Simulation summary

| compound | space group | system | theory | remark | result |
|---|---|---|---|---|---|
| wurtzite Si₀.₅Ge₀.₅ | P6₃mc, No. 186 | C_Ge defect, 1 in 24 | GGA-PBEsol | doubtful | substitution energy 1.3 eV |
| As2 Cu1 O8 Zn2 | P-1, No. 2 | (0 0 1) facet, 6.3 Å film | r2SCAN meta-GGA | - | electron affinity 6.2 eV |
| YCl3 | C2/m | sheet, 2 layers | r2SCAN+D3(BJ) | - | cleavage energy 0.2 J/m² |
| Al2 Pt3 Zn3 | Pm, No. 6 | Sn_Al defect (12-fold site), 1 in 8 | DFT-LDA | - | density of states within about 0.4 eV of the Fermi level 0.294 states/eV per atom |